Simulation summary

r2SCAN molecular dynamics gives the recoil ejection of ZnBr from the surface of reconstructed amorphous InGaZnO4 with OH, then OH replaced by Br at 6.9 per nm² (kick along the outward normal to the group ZnBr as a whole with ligands that it shared with its neighbours, which has 2 Zn-O, 1 Zn-Br, 1 Br-In and 1 Br-Zn bonds to the surface and whose Zn lies 1.66 Å below the highest atom, 1.16 nm² cell at 0 K, one trajectory after a recoil of 4.775 eV, the departing fragment being the kicked atoms with any ligands that hung on them, less any that have broken away) (remark: may be off, as the trajectory didn't conserve energy well; a learned potential made the glass) a total on-site magnetic moment of the departing fragment's atoms at 23.04 fs of 0.00 μ_B, a total on-site magnetic moment of the departing fragment's atoms at 44.04 fs of 0.00 μ_B, a total on-site magnetic moment of the departing fragment's atoms at 74.04 fs of 0.00 μ_B, a total on-site magnetic moment of the departing fragment's atoms at 104.04 fs of 0.00 μ_B, a total on-site magnetic moment of the departing fragment's atoms at 140.04 fs of 0.00 μ_B and a total on-site magnetic moment of the departing fragment's atoms at 179.04 fs of 0.00 μ_B.
r2SCAN molecular dynamics predicts that the recoil ejection of HfCl from the surface of rearranged form of bare monoclinic HfO2(001), then modified (added HCl: 2.8 per nm²) (kick along the outward normal to the group HfCl as a whole, which has 5 Hf-O bonds to the surface and whose Hf lies 2.05 Å below the highest atom, 1.06 nm² cell at 0 K, one trajectory after a recoil of 17.85 eV, the departing fragment being the kicked atoms with any ligands that hung on them, less any that have broken away) has a total on-site magnetic moment of the departing fragment's atoms at 13.3 fs of 0.00 μ_B, a total on-site magnetic moment of the departing fragment's atoms at 26.8 fs of 0.00 μ_B, a total on-site magnetic moment of the departing fragment's atoms at 41.8 fs of 0.00 μ_B, a total on-site magnetic moment of the departing fragment's atoms at 56.8 fs of 0.00 μ_B, a total on-site magnetic moment of the departing fragment's atoms at 74.8 fs of 0.00 μ_B and a total on-site magnetic moment of the departing fragment's atoms at 95.8 fs of 0.00 μ_B.